Yttrium-site tantalum in YPtSn (P31m) (1 in 9) was studied in DFT (LDA), where its density of states within about 0.4 eV of the Fermi level equals 0.360 states/eV per atom.

Iron-site cobalt in ScFeSi (P4/nmm) (1 in 8) was studied in DFT-r2SCAN, where its density of states within about 0.4 eV of the Fermi level equals 0.666 states/eV per atom.